Crystal; Symmetry; System; Theory; Nearest-neighbor Rh-Se distance (charge state +2) [Å]; Δr(Rh) from the lattice site, q = +2 [Å]; Nearest-neighbor Rh-Se distance (charge state +1) [Å]; Δr(Rh) from the lattice site, q = +1 [Å]; Nearest-neighbor Rh-Se distance (charge state 0) [Å]; Δr(Rh) from the lattice site, q = 0 [Å]
tetragonal ordered Mg0.5Zn0.5Se; P-4m2, tetragonal; substitutional Rh on the Zn site (RhZn), alloy with an ordered atomic arrangement; DD-RSH-CAM; 2.36; 0.16; 2.42; 0.02; 2.52; 0.00